Computed values

gas-phase abstraction Rh(cod)Cp + H → Rh(cyclo[CH2CH2CHCHCH2CHCHCH])Cp + H2, cod: 1,5-cyclooctadiene; ωB97X-D3(BJ); Hirshfeld charge of Rh in the first product 0.35 e; d(H–H) of the new bond in the second product 0.76 angstrom; Mayer bond order of the new H-H bond in the second product 1.00